Computed values

Compound; Space group; System; Theory; Remark; Result
clean (111) surface of copper; -; "N atom (in C4H13AlN; bonded to 3 C and Al) of reacted AlH3(NEtMe2) (split into C4H13AlN (on Cu) and H (on Cu)), adsorbed at a surface density of 1.14 × 10¹⁴ per cm²"; r2SCAN+rVV10; other products may be lower; "shortest N–C bond length 1.48 Å; longest N–C bond length 1.50 Å; d_N-Al 2.06 Å; height above the topmost non-hydrogen atom of the adsorbate-free surface 3.5 Å"
(0001)-oriented β-Si₃N₄ with 6.0 NH₂ and 6.0 NH surface species per nm²; -; band of the symmetric N-H stretch of weakly hydrogen-bonded NH2 bonded to Si (4 modes per cell) at the reacting site before the step N-H* + SiMe3(NMe2) → N-SiMe2(NMe2)* + CH4, 1.5 nm² surface cell; DFT (PBEsol); such values missed their lab check in r2SCAN+rVV10; harmonic band position averaged over modes with intensities as weights 3367 cm⁻¹
WO(C₂H₄)F₃* fragmentation step giving WOF₃* + C₂H₄* on an W(110) slab; -; -; harmonic transition-state theory on rev-vdW-DF2; this method missed its lab check on barriers; "log10 of the forward rate constant in s⁻¹ at 200 °C 9.7; log10 of the forward rate constant in s⁻¹ at 300 °C 10.3; log10 of the forward rate constant in s⁻¹ at 400 °C 10.8; lg(k_rev/s⁻¹) at 300 °C, site-normalised, unit coverages 2.9"
diamond cubic Si; Fd-3m; Fe on Si's site, charge 0, spin 2, about Cs symmetry, nucleus: Si with 4 Si at 2.34 to 2.36 Å, 3.87 Å from the atom with the most spin, mean of 2 alike; DD-PBE0 on HSE06 geometries; -; net spin within the atom's Voronoi cell 0.028 electrons
the gas-phase dissociative electron attachment e⁻ + WHF5 → WF5 + H⁻; -; -; ωB97M-V//ωB97X-D3(BJ); not checked against measurements; thermodynamic energy threshold E_thr at 0 K 1.15 eV
Σ17 (530)[001] symmetric tilt grain boundary in diamond-structure carbon; -; -; DFT (PBEsol); from thin grains and few k-points, so it can be tenths of an eV off; "E_HOMO − E_VBM,bulk -0.16 eV; lowest unoccupied state relative to the bulk CB minimum -0.67 eV"
P42/nmc Hf₀.₂₅Zr₀.₇₅O₂ containing 6.25% uncompensated V_O per O site; -; fully relaxed, single Zr₂₄Hf₈O₆₀ SQS; DFT (r2SCAN); the same calculation in r2SCAN+rVV10 missed its lab check; energy relative to the polar orthorhombic Pca2_1 phase 27.7 meV per formula unit
surface obtained by adsorbing 6.0 HBr per nm² on bare a-InGaZnO₄; -; 1.16 nm² supercell; r2SCAN+rVV10; "a rebuilt layer, which a real surface needn't reach; one patch of a glass that a learned potential made"; "vacuum-referenced VBM of the slab's upper half -7.17 eV; E_LUMO − E_vac for the upper half of the slab -5.93 eV"
PdSi; Pnma; native Si interstitial (Siᵢ), one host Pd atom pushed out of its lattice position; PBEsol + dilute-defect thermodynamics; not checked against measurements; effective energy of formation of the defect at low temperature, stoichiometric crystal 2.70 eV
(111)-stacked superlattice of perovskite-structured SrTiO₃ and CaHfO₃; -; 1 and 1 cation planes in turn, stress-free, space group Pc, pseudocubic axes a ≤ b ≤ c; DFT (LDA); "not checked against measurements; the cell is polar, so this may be a frozen ferroelectric's response; omits the quantum motion that keeps real SrTiO3 non-polar"; ionic polarisation using formal charges 2.8 μC/cm2
substitutional Zn at the Mo site 4.6 Å below the Si-terminated (101̄1) surface of hexagonal MoSi₂; -; -; rev-vdW-DF2; -; "Zn z-coordinate relative to the top atoms of the clean slab (positive towards vacuum) -4.53 Å; Zn displacement from the ideal lattice site 0.05 Å; shortest Zn–Si distance 2.59 Å; shortest Zn–Mo distance 3.09 Å; QTAIM charge of Zn 0.28 e; largest atomic displacement in the host lattice 0.17 Å"
gaseous WOI; -; name: iodooxotungsten; ωB97M-V without VV10//ωB97X-D3(BJ); -; dipole moment 1.68 D